Simulation summary

r2SCAN+rVV10 run on low-cristobalite SiO2 (101) facet terminated by single silanols at 4.9/nm², surface O atom (bonded to Si, and to Zn of the adsorbate; 0.2 Å below the adsorbate-free surface's top heavy atom) beside the adsorbed product of the step Zn-O-H* + Hf(NMe2)4 → Zn-O-Hf(NMe2)3* + HNMe2 (earlier: ZnMe2 binds at O-H and loses Me as CH4, then H2O replaces the grafted group's Me with OH, releasing CH4), coverage 0.61 per nm² (remark: the product may have lower forms) finished: O–Si bond length = 1.58 angstrom, d(O–Zn_ads) = 1.83 angstrom
r2SCAN+rVV10 run on β-Si3N4 (0001) facet functionalized with OH at 6.0/nm² and NH at 6.0/nm², surface O atom (bonded to Si, and to Hf of the adsorbate; level with the adsorbate-free surface's top heavy atom) beside the adsorbed product of the step O-H* + HfCl4 → O-HfCl3* + HCl, coverage 0.67 per nm² (remark: the surface is metastable, as it has a lower form; the product may have lower forms) finished: O–Si bond length = 1.64 angstrom, d(O–Hf_ads) = 1.89 angstrom